{"formula": "cyclo[C(CH2CH3)(O)CCCHCH](ads) on Ru(10-15)", "xc": "rev-vdW-DF2", "net Bader charge of the adsorbate [e]": -1.25, "ΔWF on adsorption, 1.35 nm² per adsorbate [eV]": -0.36, "upper end of the adsorbate's harmonic vibrational spectrum [cm^-1]": 3030}
{"formula": "SiH3 adsorbed on bare RuAl(110)", "case": "coverage 1.00 per nm², intact", "xc": "r²SCAN+rVV10", "remark": "partly dissociated, with a bond stretched by over 18%; at best metastable, as a reacted form is lower in r2SCAN+rVV10", "net Bader charge of the adsorbate [e]": -0.34, "adsorption-induced work function change [eV]": 0.11, "unsigned net spin moment of the adsorbate by Hirshfeld population analysis [μ_B]": 0.00}
{"formula": "Ir adsorbed atomically on IrSi(011) with Si termination (axes b < a < c)", "xc": "rev-vdW-DF2", "net Bader charge of the adsorbate [e]": -0.90, "ΔWF on adsorption, 1.57 nm² per adsorbate [eV]": -0.04, "upper end of the adsorbate's harmonic vibrational spectrum [cm^-1]": 156}
{"formula": "CH2CH adsorbed on Si-terminated tetragonal WSi2(112)", "xc": "rev-vdW-DF2", "net Bader charge of the adsorbate [e]": -1.73, "ΔWF on adsorption, 1.24 nm² per adsorbate [eV]": -0.32, "upper end of the adsorbate's harmonic vibrational spectrum [cm^-1]": 2992}